* Sn2TaS6 (C2/m): BEEF-vdW density of states within about 0.2 eV of the Fermi level 0.191 states/eV per atom
* (010) IrCaSr2 surface (Pnma), 14.5 Å film: vdW-DF3-opt1 density of states within about 0.2 eV of the Fermi level 0.433 states/eV per atom
* (110) SnAuAg surface (F-43m), 9.0 Å film: mBEEF (remark: doubtful) density of states within about 0.2 eV of the Fermi level 0.278 states/eV per atom
* (001) Zr4ScN4 surface (I4/m), 4.5 Å film: r²SCAN+SOC density of states within about 0.2 eV of the Fermi level 0.416 states/eV per atom
* (001) Co3Nb surface (Pmmn), 9.0 Å film: DFT (PBEsol) density of states within about 0.2 eV of the Fermi level 1.269 states/eV per atom, spin polarisation near the Fermi level -31.90 %, largest spin moment on one atom 1.369 μB
* NbTa2AsP2 (Amm2): DFT (PBEsol) density of states within about 0.2 eV of the Fermi level 0.172 states/eV per atom
* SrLaPd2As2 (P-3m1): hybrid DFT (HSE06) density of states within about 0.2 eV of the Fermi level 0.186 states/eV per atom
* NpH2 (Fm-3m), (111) surface, 11.8 Å film: rVV10 (remark: not the ground state) density of states within about 0.2 eV of the Fermi level 0.967 states/eV per atom, spin polarisation near the Fermi level 64.29 %, largest spin moment on one atom 3.045 μB
* TiAgCuAl (P4mm), (110) surface, 4.0 Å film: DFT (LDA) density of states within about 0.2 eV of the Fermi level 1.125 states/eV per atom
* (311) AlY3 surface (Pm-3m), 8.5 Å film: hybrid DFT (HSE06) density of states within about 0.2 eV of the Fermi level 0.947 states/eV per atom
* (010) Sc3TeSe surface (P21/m), 7.8 Å film: DFT (LDA) density of states within about 0.2 eV of the Fermi level 1.181 states/eV per atom
* (11-20) SnAu2Sb2 surface (R-3m), 8.2 Å film: hybrid DFT (HSE06) (remark: doubtful) density of states within about 0.2 eV of the Fermi level 0.316 states/eV per atom
* AgHf6Sb2, thin (10-10)-oriented layer, about 13 Å thick (on the ordered crystal's own axes), with Sc for the outermost Hf: hybrid DFT (HSE06) density of states within about 0.2 eV of the Fermi level 0.550 states/eV per atom
* (110) AlRu4Ti5 surface (P4/mmm), 8.7 Å film: DFT (PBEsol) density of states within about 0.2 eV of the Fermi level 0.777 states/eV per atom
* AlZn4 (R-3m): vdW-DF3-opt1 density of states within about 0.2 eV of the Fermi level 0.286 states/eV per atom
* (101) MoW5Nb4 surface (P4/mmm), 12.5 Å film: optPBE-vdW density of states within about 0.2 eV of the Fermi level 0.854 states/eV per atom
* (11-20) WNbTa2C4 surface (R3m), 7.8 Å film: DFT (r2SCAN) density of states within about 0.2 eV of the Fermi level 0.392 states/eV per atom
* (10-10) Al3CuIr2Hf3 surface (P-62m), 6.2 Å film: DFT (PBEsol) (remark: doubtful) density of states within about 0.2 eV of the Fermi level 0.683 states/eV per atom
* (10-10) In3RuY2 surface (P63/mmc), 10.0 Å film: hybrid DFT (HSE06) density of states within about 0.2 eV of the Fermi level 0.564 states/eV per atom
* (101) Sn4In2PdSr2 surface (I4/mmm), 17.0 Å film: DFT (r2SCAN) density of states within about 0.2 eV of the Fermi level 0.434 states/eV per atom
* (100) Ni2PtMo surface (I4/mmm), 7.5 Å film: DFT (LDA) density of states within about 0.2 eV of the Fermi level 0.892 states/eV per atom
* Al8Ti (I4/mmm): MVS density of states within about 0.2 eV of the Fermi level 0.487 states/eV per atom
* PdSc (Cmcm): DFT (LDA) density of states within about 0.2 eV of the Fermi level 0.703 states/eV per atom, mean Fermi velocity 4.090 10⁵ m/s
* Pb8Te, thin (001)-oriented layer, about 10 Å thick, with Sr for the outermost Pb: DFT (r2SCAN) (remark: doubtful) density of states within about 0.2 eV of the Fermi level 0.674 states/eV per atom